Computed values

Formula	Space group	System	Theory	Remark	Result
ordered LaAl0.5In0.5O3	P2_1/c, no. 14	-	DFT (PBEsol)	-	theoretical energy band gap 3.99 eV
AgBaF3	Pm-3m, no. 221	-	DFT (r2SCAN)	-	average volume per atom 18.3 A^3/atom
CaZn2In	P4/mmm, no. 123	-	hybrid DFT (HSE06)	-	average DOS within approximately ±0.2 eV of the Fermi level 0.426 states/eV per atom; modulus of rigidity (Hill average) 26.40 GPa; Hill Young's modulus EH 65.25 GPa; C11 70.81 GPa; C12 22.58 GPa; C13 29.92 GPa
Zn5SSe3Te	R3m	-	Stillinger-Weber (force field)	-	lowest zone-center optical phonon frequency (negative if imaginary) 42.92 1/cm
ZrSnPtS6	P3m1, no. 156	-	r2SCAN+D3(BJ)	without LO-TO splitting	highest optical phonon frequency at Γ 368 1/cm
Ga2BNP2	Cm, no. 8	-	DFT (PBEsol)	-	E_form -0.35 eV atom⁻¹
MoCu2	I4/mmm	-	PET-OMat-S (machine-learned potential)	-	average volume per atom 13.1 A^3/atom
Sr2ZnSbBi	Pmmn, no. 59	-	DFT (PBEsol)	-	bulk elastic modulus 36 GPa
TiNb3	Fm-3m, no. 225	-	PET-OMAD-S (machine-learned potential)	-	E_form 0.03 eV atom⁻¹
BeZnTe2	R3m	+3% biaxial strain in the (0001) plane	DD-PBE0	-	theoretical energy band gap 2.45 eV
ordered Cd0.5Zn0.5SnAs2	I-4, no. 82	3 GPa	DFT (r2SCAN)	-	lowest zone-center optical phonon frequency (negative if imaginary) 48.32 1/cm
alpha-MgSO4	-	-	hybrid DFT (HSE06)	-	theoretical Eg^dir 7.828 eV